Computed values

With PW91, we obtain for Mo₂VGeSi₅ (I4mm) an E_f of -0.36 eV/atom.
Calculations on sodium gold arsenide (NaAuAs) (P6₃/mmc) with PET-MAD-S 1.6 (machine-learned potential) yield an E_f of -0.37 eV/atom.
With DFT-PBEsol, we obtain for titanium iridium platinum silicide (TiIr₂PtSi₄) (Pm) an E_f of -0.54 eV/atom.
With DFT-r2SCAN, we obtain for GeSb₂Se₂Te₂ (Imm2) an E_f of -0.07 eV/atom.
With MACE-MPA-0 (machine-learned potential), we obtain for ScGe₂GaTe₅ (P3m1) (remark: doubtful: it includes the strain energy of another functional's geometry) an E_f of -0.44 eV/atom.
With DFT-PBE, we obtain for juangodoyite (CuNa₂C₂O₆) (P2₁/c) an E_f of -1.48 eV/atom.
Calculations on platinum nickel telluride (Pt₃NiTe₄) (R3m) with MACE-MPA-0 (machine-learned potential) (remark: doubtful: it includes the strain energy of another functional's geometry) yield an E_f of -0.32 eV/atom.
With DFT-PBE, we obtain for HfGeO₄ (Pnc2) an E_f of -2.53 eV/atom.
Calculations on Ga₇BAs₈ (Pm) with MACE-MPA-0 (machine-learned potential) yield an E_f of -0.24 eV/atom.
With TPSS, we obtain for Janus SnSSe (P3m1) (remark: doubtful: it includes the strain energy of another functional's geometry) an E_f of -0.39 eV/atom.
Calculations on intermetallic Ba₄TlCdSn₂ (R3̄m) with DFT-PBE yield an E_f of -0.52 eV/atom.
With DFT-PBE, we obtain for rhenium molybdenum oxide (Re₂MoO₉) (Cmmm) an E_f of -1.77 eV/atom.
Calculations on YAlGe (Cmcm) with WC (remark: doubtful: it includes the strain energy of another functional's geometry) yield an E_f of -0.73 eV/atom.
With PET-MAD-S 1.6 (machine-learned potential), we obtain for niobium tungsten silicide (Nb₄WSi₅) (R3̄m) an E_f of -0.10 eV/atom.
With optB88-vdW, we obtain for ordered Hf₀.₆Zr₀.₄N (C2/m) (remark: doubtful: it includes the strain energy of another functional's geometry) an E_f of -2.15 eV/atom.
With DFT-PBE, we obtain for intermetallic ErSmTi₂Fe₂₂ (Cm) an E_f of -0.07 eV/atom.